Simulation summary

Formula & Functional & Density [g/cm³] & Energy above competing phases [meV/atom] & Cohesive energy [eV/atom] & measured \\
\hline
β-MgSO4 & r²SCAN & 2.95 & 5 & 4.76 & MgSO4 (orthorhombic): density 2.93 g/cm³ (observed density); MgSO4 (phase not stated): cohesive energy 2708.1 kJ/mol (298 K) \\